Crystal, Symmetry, Method, per-atom electron population of the occupied Ba(5p) states, Band center ε_5p − E_F of occupied Ba states [eV], per-atom electron population of the occupied Pd(4d) states, Band center ε_4d − E_F of occupied Pd states [eV], per-atom electron population of the occupied Sb(5s) states, Band center ε_5s − E_F of occupied Sb states [eV]
Ba2PdSb2, C2/m, r²SCAN+rVV10, 6.0, -13.39, 9.5, -2.58, 1.7, -8.65